DFT results

Zn3InAlS6 in R3 / TASK / calculated smallest direct gap: 3.478 eV
ordered CsPbI0.75Cl2.25 in Pm, +3% biaxial strain in the (100) plane, other dimensions held / mBEEF / calculated smallest direct gap: 3.144 eV
C8H7SbSe2 in P21 / LDA / calculated smallest direct gap: 0.348 eV
HfSn4S8Se2 in C2/m / HSE06+D3(BJ) / calculated smallest direct gap: 1.832 eV